Computed values

## N replacing O near the interface of SiO2 on the polar Al0.25Ga0.75N surfaces, 1.3 Å into the amorphous SiO2 from interface 1, the metal face, (0001), of Al0.25Ga0.75N against SiO2, at a site bonded to 1 Ga + 2 Si
TASK results
remark: one site in one model; the same calculation in HSE06 missed its lab check
E(0/-1) − EV, with EV of Al0.25Ga0.75N: 1.12 eV

## P-for-Si substitution at a Si dangling bond with three N back-bonds near the interface of Si3N4 on polar Al0.25Ga0.75N surfaces, 1.0 Å into the amorphous Si3N4 from interface 2, the N face, (000-1), of Al0.25Ga0.75N against Si3N4
HISS results
remark: one site in one model; the defect moves or rebonds away from this site; the same calculation in HSE06 missed its lab check
E(+2/0) − EV, with EV of Al0.25Ga0.75N: 2.25 eV